Calculated properties

* Au3CuMn2 (Cmmm, #65): PET-OMat-S (machine-learned potential) (remark: doubtful: it relaxed to a cell whose proportions differ from the given one's by over 8%) incompressibility 121 GPa
* GaMnPdBa (R3m, #160): DFT (LDA) V/N 22 Å³ per atom
* Cu2ScIn5P4S4 (I-42m): hybrid DFT (HSE06) calculated band gap 1.5 eV
* MoNbW6Ta2 (Amm2, #38): DFT (PBEsol) V/N 16 Å³ per atom
* ullmannite-type BiIrSe, uniaxial [111] strain of -1.6%: DFT (r2SCAN) hole effective mass (harmonic mean over directions) 0.348 mₑ, energy difference ΔE with respect to the unstrained lattice 2.919 meV atom⁻¹, tension-positive uniaxial stress -2.724 GPa
* NbHfCGe (P-3m1, #164), -1.2% (11-20) biaxial strain: DFT (r2SCAN) cell parameter a 3.248 angstrom, c lattice constant 12.85 angstrom, D_calc 9.958 g/cm³, mean NN distance 2.346 angstrom, smallest first-neighbour distance of germanium 2.724 angstrom, first-shell Ge bond distance (max.) 2.794 angstrom
* CaPS3 (R-3, #148), uniaxial [1-100] strain of +4.5%: PET-OMat-S+D3(BJ) (machine-learned potential) energy difference ΔE with respect to the unstrained lattice 7.598 meV atom⁻¹, tension-positive uniaxial stress 2.411 GPa
* Zr2SiC (P6_3/mmc, #194): r2SCAN-L mean density of states in a window of roughly ±0.2 eV centred on EF 0.386 states/eV per atom
* Cu2Ta (Fmmm, #69): mBEEF mean density of states in a window of roughly ±0.4 eV centred on EF 0.725 states/eV per atom
* cubic triniobium tin, +1% (001) biaxial strain: DFT (PBEsol) mean density of states in a window of roughly ±0.2 eV centred on EF 1.365 states/eV per atom, avg. in-plane stress (+ = tension) 2.018 GPa
* Sr2Pb2Mg2P2BiSb (Cm, #8): DFT (PBEsol) (remark: doubtful) electron effective mass m* 0.39 mₑ
* Co3AlSc2 (R-3m, #166): DFT (r2SCAN) incompressibility 148 GPa
* Al5Ir2Co2Rh (P4/mmm, #123): DFT (PBEsol) E_form -0.8 eV per atom
* Au2NiSn (P4/mmm): DFT (PBEsol) (remark: doubtful) Fermi velocity averaged over the Fermi surface 5.789 10⁵ m/s
* SnGaCa (P6_3/mmc, #194), pressure: 3 GPa: DFT (LDA) mean density of states in a window of roughly ±0.4 eV centred on EF 0.170 states/eV per atom
* Ni4AuFe2 (Imm2, #44): BEEF-vdW (remark: doubtful: it includes the strain energy of another functional's geometry) E_form 0.1 eV per atom
* Ga2NiRu2 (I4mm, #107): revTPSS calculated band gap 0.0 eV
* AgCuCdSiSe4 (I-4): LDA (VWN) calculated band gap 0.1 eV
* InLuCs2I6 (I4/mmm, #139): SevenNet-l3i5+D3(BJ) (machine-learned potential) V/N 49 Å³ per atom
* Lu3O (P6_3/mcm, #193), -1.6% (10-10) biaxial strain: DFT (PBEsol) V/N 20 Å³ per atom
* Pt2CuAl4 (R-3m): SevenNet-0 (machine-learned potential) V/N 15 Å³ per atom
* H3Se2 (P1, #1), pressure: 1 GPa: DFT (r2SCAN) electron effective mass m* 0.46 mₑ
* Pb3Zn3Se5Te (P3m1): HLE16 hole effective mass (harmonic mean over directions) 0.456 mₑ
* RhTi2 (I4/mmm, #139): r2SCAN+SOC V/N 15 Å³ per atom
* Rb2LaBiSe4 (P2/m), at 1 GPa: DFT (PBEsol) incompressibility 40 GPa
* zinc oxide (ZnO), -1.2% (10-10) biaxial strain: hybrid DFT (HSE06) electron effective mass m* 0.24 mₑ; vs lab value: unstrained ZnO (hexagonal (C6v), P63mc): electron mass 0.28 m_e (single crystal)
* Mn5Co3B8 (Cm): DFT (PBEsol) net magnetization 0.6 μB/atom
* Sc4AsTeSe3 (P1, #1), Cm-ordered: DFT (PBEsol) V/N 22 Å³ per atom
* selenium trioxide (SeO3) (P-42_1c, #114), pressure: 2 GPa: r2SCAN+D3(BJ) change in cell volume -8.302 %
* BiAu3S4 (C2/m, #12): PET-OMAD-S (machine-learned potential) lowest zone-centre optic mode frequency (negative when imaginary) -150.1 cm⁻¹
* Au2Te2Se (C2/m): DFT (PBEsol) (remark: doubtful: the cells may differ in a second way, such as a distortion that only some of them made, so their differences needn't come from the stated change) V/N 23 Å³ per atom
* Pt6TeSe7 (Cm, #8): HSEsol mean density of states in a window of roughly ±0.4 eV centred on EF 0.265 states/eV per atom